Formula; Symmetry; System; Functional; Remark; log10 of the Pb tracer diffusion coefficient (or its upper bound) at 700 K with 4% Pb vacancies, from MD with a universal interatomic potential [cm²/s]
Pt3PbSn5; C2/c; element: Pb, temperature: 700, vacancies: 4; PET-MAD, by classical dynamics; an upper limit; -7.80